Simulation summary

| formula | case | functional | remark | O 1s binding energy (referenced to the vacuum level of the adsorbate-free surface, calibrated to one measured line) [eV] | O 1s core-level shift with respect to the substrate line [eV] |
|---|---|---|---|---|---|
| (101) surface of α-cristobalite SiO2 with a single-silanol density of 4.9 nm⁻² | O atom (in C6H18HfMgN3O; bonded to Hf and Mg; accepting an H bond from O) of the adsorbed product of the step Mg-O-H* + Hf(NMe2)4 → Mg-O-Hf(NMe2)3* + HNMe2 (earlier: MgCp2 binds at O-H and loses Cp as CpH, then H2O replaces the grafted group's Cp with OH, releasing CpH), adsorption density 0.61 nm⁻² | PBEsol ΔSCF on r²SCAN+rVV10 geometries | its lab check passed, but had no case like this; the product may have lower forms | 535.49 | -2.45 |